Computed values

Compound; Space group; System; Method; Remark; Result
charge-compensated Gd/Sc co-doped polar orthorhombic Hf0.5Zr0.5O2 (Pca2_1) with Gd on 6.25% and Sc on 6.25% of cation sites and vacancies on 3.12% of O sites; -; at zero stress, single quasirandom Hf14Zr14Gd2Sc2O62 supercell without domain walls, tensor axes: 1 long axis, 3 along P (P = 0 in fluorite); HSE06 hybrid DFT; "not checked against measurements; the polar phase is strongly distorted; functionals disagree widely"; "piezoelectric strain constant d33 0.1 pm/V; film piezoelectric modulus d33,f under substrate clamping, along c -0.13 pm/V"
BMe3 adsorbed on bare W(110); -; coverage 0.88 × 10¹⁴ cm⁻², molecular state; r²SCAN+rVV10; this method missed its lab check; adsorption energy E_ads (negative = exothermic) -1.75 eV
low-cristobalite SiO2 (101) facet terminated by single silanols at 4.9/nm²; -; "Mo atom (in C12H31MoN4; bonded to 4 N, and to O of the surface) of the adsorbed product of the step O-H* + Mo(NtBu)2(NMe2)2 → O-Mo(NtBu)(NHtBu)(NMe2)2*, surface coverage 0.61 nm⁻²"; r²SCAN on r²SCAN+rVV10 geometries; the product may have lower forms; "initial-state Bader charge of Mo (no core hole) 2.37 e; atoms-in-molecules (AIM) charge on Mo with the core vacancy present and its charge counted 2.00 e; increase in the adsorbate's Bader electron population with the core hole (an overestimate of the charge transfer) 0.18"
gaseous HfO; -; name: hafnium monoxide; binary-encounter-Bethe (BEB) theory on Hartree-Fock orbitals with an ωB97M-V threshold; "not checked against measurements; Hartree-Fock's electronic state may differ from DFT's"; "maximum of the total ionization cross section σ_ion(E) for electron collisions 6.50 Å²; electron energy at the ionization cross section maximum 62 eV"
aluminum nitride (AlN); -; C interstitial, charge +1, spin 1/2, about Cs symmetry, nucleus: N with 4 Al at 1.86 to 1.91 Å, 3.73 Å from the atom with the most spin, mean of 2 alike; r²SCAN on HSE06 geometries; the sign means little, as η is near 1; CQ(¹⁴N) 0.36 MHz
a-InGaZnO4 obtained at a quenching rate of 3 K ps⁻¹; -; "O atom (bonded to 1 Ga and 2 Zn; 3.22 Å from the defect) at an O vacancy (charge +2; the missing O was bonded to 1 In and 2 Ga; nearest metals Ga at 2.2 Å, In at 2.5 Å, Ga at 2.7 Å, Ga at 3.2 Å and In at 3.7 Å)"; HSE06 on r²SCAN geometries; "such values missed their lab check; a learned potential made the glass; includes a lasting rearrangement of the glass"; C_Q(¹⁷O) 3.53 MHz
S_Sc substitutional defect at the Al3Sc(111)/Ti(0001) coincidence-lattice interface; -; one solute per 0.87 nm² of interface, lattice-matched at 1:4 surface cells with a 0° twist, mismatch strain of -1.6% and -1.6% taken up by Ti; r2SCAN meta-GGA; "not checked against measurements; an idealized interface, with no sites tried inside the Ti"; lowest segregation energy, referenced to a substitutional site in bulk Al3Sc (negative values favour segregation) -2.55 eV
a-SiO2 with OH:Si = 1:6 (Si36O75H6 cell); -; reaction Si-OH + NH3 → Si-NH2 + H2O of one molecule with one Si-OH bond, for a single site chosen for its low-energy transition state, bond length 1.61 Å, the Si under attack bound to 4 O and the departing O to 1 H and 1 Si at 131° to that bond; r²SCAN+rVV10; "this method missed its lab check on reaction energies; the glass is a bond-switching model"; "G(products) − G(reactants) at 25 °C with the by-product in the gas phase and each gas at 1 bar 0.63 eV; G(products) − G(reactants) at 400 °C with the by-product in the gas phase and each gas at 1 bar 0.60 eV; G(products) − G(reactants) at 900 °C with the by-product in the gas phase and each gas at 1 bar 0.56 eV"
amorphous Si3N4 with 4.3 NH2 and 4.3 NH per 100 Å² of surface; -; "reaction N-H* + HfI4 → N-HfI3* + HI at a full inhibitor layer of acetylacetone (enol) (bound by Hacac + NH2* → C5H7O2* + NH3; 3.4 per nm²), at a gas pressure of 10 Pa, in a 1.16 nm² simulation cell"; transition-state theory on rev-vdW-DF2//r²SCAN+rVV10; "not checked against measurements; from a constrained structure, not a true saddle; its edge-sharing tetrahedra may be unusually reactive; one patch of a glass that a learned potential made; other bonds change too; the final products' energy is unknown; the slab has a lower form; with estimated vibrations"; "log10 of the site-normalized net reaction rate in s⁻¹ at 150 °C, with competing channels neglected -54.5; log10 of the site-normalized net reaction rate in s⁻¹ at 250 °C, with competing channels neglected -44.6; log10 of the site-normalized net reaction rate in s⁻¹ at 350 °C, with competing channels neglected -37.9"
V_O defect in the interface region of a-Al2O3 on a-SiO2; -; 2.6 Å from interface 1 in a-Al2O3, coordinated by 3 Al; HSE06 hybrid DFT; "one site in one model; a nearby site is lower; a lower state of another sort isn't counted; not converged with the cell's size; a lower structure may be missing; this method missed its lab check"; spacing of the (q/q−1) and (q+1/q) charge transition levels, U_eff = ε(q/q−1) − ε(q+1/q), at q = +1 1.05 eV
gas-phase dissociation GeMe2(tBu)⁻ → GeMe2⁻ + tBu; -; -; ωB97M-V//ωB97X-D3(BJ); not checked against measurements; E_diss at 0 K 2.52 eV
LiIrGa2; Fm-3m, no. 225; -; PBEsol + Boltzmann transport; the same calculation in r2SCAN missed its lab check; "electron-phonon resistivity ρe-ph at T = 295 K 16.7 uOhm cm; electron-phonon resistivity ρe-ph at T = 373 K 21.3 uOhm cm; electron-phonon resistivity ρe-ph at T = 673 K 38.8 uOhm cm"